{"compound": "Ni2GaSb", "space_group": "Pmn21", "system": "-1.2% uniaxial strain along [001]", "method": "DFT-PBEsol", "lattice constant a [Å]": 3.648, "lattice constant b [Å]": 5.562, "lattice constant c [Å]": 5.796, "density [g/cm³]": 8.724, "mean distance to the nearest neighbour [Å]": 2.420, "shortest distance from Ni to its first shell of neighbours [Å]": 2.380}